[MS0] InGa5As3Sb3 (Pmm2), neutral As-on-Sb antisite (site 1 of 3), 24-atom cell, from the pure elements (remark: doubtful: it includes the strain energy of another functional's geometry): formation enthalpy = -0.45 eV
[DFT (LDA)] Al1 As4 Ga2 In1 (#12), neutral indium on the gallium site, 32-atom cell, from the pure elements (remark: doubtful: it includes the strain energy of another functional's geometry): formation enthalpy = 0.04 eV
[DFT-HSE06] C3 N3 Nb2 Zr4 (#12), neutral carbon on the nitrogen site (site 1 of 2), 36-atom cell, from the pure elements (remark: doubtful: it includes the strain energy of another functional's geometry): formation enthalpy = 1.68 eV
[DFT-r2SCAN] F5 Li2 Mn1 (#15), neutral lithium monovacancy, 32-atom cell, from the pure elements: formation enthalpy = 4.48 eV
[DFT-r2SCAN] Ga1 Mn8 Zr3 (#156), neutral manganese monovacancy (next to 6 Mn), 36-atom cell, from the pure elements (remark: doubtful: it includes the strain energy of another functional's geometry): formation enthalpy = 1.13 eV
[DFT-HSE06] Ti3CuZn2 (P4/mmm), neutral Ti vacancy (next to 4 Cu, 4 Ti and 4 Zn), 24-atom cell, from the pure elements (remark: doubtful: it includes the strain energy of another functional's geometry): formation enthalpy = 1.98 eV
[DFT (LDA)] Mg1 Pb3 S4 (#166), neutral magnesium on the sulfur site (next to 3 Mg and 3 Pb), 32-atom cell, from the pure elements: formation enthalpy = 3.71 eV
[PBEsol+D3(BJ)] Al1 As4 Ga1 In2 (#121), neutral gallium on the aluminum site, 40-atom cell, from the pure elements (remark: doubtful: it includes the strain energy of another functional's geometry): formation enthalpy = 0.22 eV
[DFT-HSE06] Al4 Au3 La2 Pt1 (#115), neutral gold on the lanthanum site, 30-atom cell, from the pure elements (remark: doubtful: it includes the strain energy of another functional's geometry): formation enthalpy = 3.51 eV
[TM] Mg2AgO6I (R3), neutral Mg interstitial, 40-atom cell, from the pure elements (remark: doubtful: it includes the strain energy of another functional's geometry): formation enthalpy = -2.76 eV
[SOGGA] BaZnGa2Al (I-4m2), neutral Ar interstitial, 25-atom cell, from the pure elements (remark: doubtful: it includes the strain energy of another functional's geometry): formation enthalpy = 4.33 eV
[r²SCAN+SOC] Nb6VPt (I4/mmm), neutral V-on-Nb antisite (next to 12 Nb, 1 Pt and 1 V), 32-atom cell, from the pure elements: formation enthalpy = 0.11 eV
[DFT-PBEsol] Ga1 Sr4 Zn3 (#25), neutral zinc monovacancy (site 3 of 3), 32-atom cell, from the pure elements: formation enthalpy = 0.71 eV
[optB88-vdW] Pt1 Sn3 Sr3 (#2), neutral nitrogen in an interstitial position, 28-atom cell, from the pure elements (remark: doubtful: it includes the strain energy of another functional's geometry): formation enthalpy = -0.28 eV
[DFT-PBEsol] LiTaCoAl (F-43m), neutral Ta-on-Li antisite, 32-atom cell, from the pure elements (remark: doubtful): formation enthalpy = 2.50 eV
[vdW-DF] O9 Pb3 Sn2 Ti1 (#156), neutral lead monovacancy (site 1 of 3), 30-atom cell, from the pure elements (remark: doubtful: it includes the strain energy of another functional's geometry): formation enthalpy = 4.76 eV